{"compound": "thortveitite-type Sc2Ge2O7", "system": "under biaxial strain of -0.75% in the (100) plane", "method": "MACE-MPA-0+D3(BJ) (machine-learned potential)", "volume per atom [A^3/atom]": 12.5}
{"compound": "NbZn2Ga", "space_group": "P4/mmm", "system": "-2.25% uniaxial strain along [100]", "method": "DFT (PBEsol)", "volume per atom [A^3/atom]": 14.6}